DFT results

Task: estimate the DFT (PBE) result for the (11$\bar{2}$0) facet of TaC (P6$_{3}$mc, hexagonal) (film thickness 6.9 Å).
Answer: mean nearest-neighbour distance 2.037 Å, extent of the slab's atomic coordinates along the surface normal 5.200 Å and minimum nearest-neighbour distance 2.010 Å

Q: What does PBE+D3(BJ) give for a nanosheet of ordered GaTe$_{0.5}$Se$_{0.5}$ (R3m, rhombohedral) (2L)?
A: The mean nearest-neighbour distance is 2.513 Å, the vertical height h between the lowest and highest atoms is 12.98 Å and the average layer-to-layer distance is 8.079 Å.

Task: estimate the DFT (PBEsol) result for the (010) facet of Li$_{2}$SbNbO$_{6}$ (Amm2, orthorhombic) (film thickness 10.0 Å).
Answer: mean nearest-neighbour distance 1.892 Å, extent of the slab's atomic coordinates along the surface normal 9.208 Å and minimum nearest-neighbour distance 1.757 Å

Q: What does DFT (PBEsol) give for the (11$\bar{2}$0) facet of In$_{3}$Al$_{2}$AsSb$_{4}$ (R3m, rhombohedral) (film thickness 4.4 Å)?
A: The mean nearest-neighbour distance is 2.636 Å, the extent of the slab's atomic coordinates along the surface normal is 3.116 Å and the minimum nearest-neighbour distance is 2.412 Å.

Q: What does PBE+D3(BJ) give for a nanosheet of Sb$_{2}$GaP$_{2}$As (Cm, monoclinic) (1L)?
A: The mean nearest-neighbour distance is 2.476 Å, the vertical height h between the lowest and highest atoms is 8.367 Å, the lattice parameter a is 3.803 Å and the unit cell dimension b is 17.01 Å.

Task: estimate the DFT (PBE) result for the (110) facet of L10 NiZn (film thickness 3.8 Å).
Answer: mean nearest-neighbour distance 2.455 Å, extent of the slab's atomic coordinates along the surface normal 2.288 Å and minimum nearest-neighbour distance 2.417 Å

Q: What does DFT (PBEsol) give for the (10$\bar{1}$0) facet of C14 Mg$_{2}$Y (film thickness 15.6 Å)?
A: The mean nearest-neighbour distance is 3.100 Å, the extent of the slab's atomic coordinates along the surface normal is 14.17 Å and the minimum nearest-neighbour distance is 2.893 Å.

Task: estimate the PBE+D3(BJ) result for a nanosheet of HfSn$_{2}$S$_{6}$ (R$\bar{3}$, rhombohedral) (2L).
Answer: mean nearest-neighbour distance 2.565 Å, vertical height h between the lowest and highest atoms 8.829 Å and average layer-to-layer distance 5.876 Å

Task: estimate the DFT (PBE) result for the (010) facet of ZrTi$_{2}$N$_{3}$ (Immm, orthorhombic) (film thickness 8.8 Å).
Answer: mean nearest-neighbour distance 2.095 Å, extent of the slab's atomic coordinates along the surface normal 6.643 Å and minimum nearest-neighbour distance 2.021 Å

Task: estimate the PBE+D3(BJ) result for a nanosheet of BiSb$_{3}$Se$_{4}$Te$_{2}$ (Pm, monoclinic) (1L).
Answer: mean nearest-neighbour distance 2.843 Å, vertical height h between the lowest and highest atoms 7.242 Å, lattice parameter a 4.101 Å and unit cell dimension b 7.116 Å

Task: estimate the DFT (PBE) result for the (100) facet of AlCu (C2/m, monoclinic) (film thickness 17.3 Å).
Answer: mean nearest-neighbour distance 2.582 Å, extent of the slab's atomic coordinates along the surface normal 15.15 Å and minimum nearest-neighbour distance 2.569 Å

Task: estimate the DFT (r2SCAN) result for the (001) surface of rock-salt YAs (Fm-3m) (11.5 Å film).
Answer: mean nearest-neighbour distance 2.872 Å, extent of the slab's atomic coordinates along the surface normal 8.856 Å and minimum nearest-neighbour distance 2.829 Å

Task: estimate the DFT (PBEsol) result for a nanosheet of HfSn$_{2}$Te$_{3}$S$_{2}$Se.
Answer: mean nearest-neighbour distance 2.702 Å, vertical height h between the lowest and highest atoms 3.919 Å, lattice parameter a 3.717 Å, unit cell dimension b 20.66 Å, average bond length from S to its 3 closest atoms 2.578 Å and average bond length from Te to its 3 closest atoms 2.914 Å

Task: estimate the DFT (PBEsol) result for the (110) facet of ordered Si$_{1.5}$Ge$_{0.5}$C (C222$_{1}$, orthorhombic) (film thickness 9.1 Å).
Answer: mean nearest-neighbour distance 2.006 Å, extent of the slab's atomic coordinates along the surface normal 8.770 Å and minimum nearest-neighbour distance 1.886 Å

Task: estimate the DFT (PBE) result for the (110) facet of L10 NiPt (P4/mmm, tetragonal) (film thickness 11.5 Å).
Answer: mean nearest-neighbour distance 2.609 Å, extent of the slab's atomic coordinates along the surface normal 9.556 Å and minimum nearest-neighbour distance 2.577 Å

Task: estimate the DFT (PBEsol) result for the (10$\bar{1}$0) facet of Ni$_{2}$Ge (P6$_{3}$/mmc, hexagonal) (film thickness 10.3 Å).
Answer: mean nearest-neighbour distance 2.345 Å, extent of the slab's atomic coordinates along the surface normal 9.248 Å and minimum nearest-neighbour distance 2.224 Å